First-principles data

Task: estimate the r2SCAN+D3(BJ) result for the (100) surface of LaPt3Sb in I4mm (10.4 Å film).
Answer: vacuum work function 3.8 eV

Task: estimate the DFT-LDA result for a thin (001)-oriented layer of SnCaBa (≈10 Å thick, Ba → Pd substitution at the outermost Ba sites).
Answer: vacuum work function 3.6 eV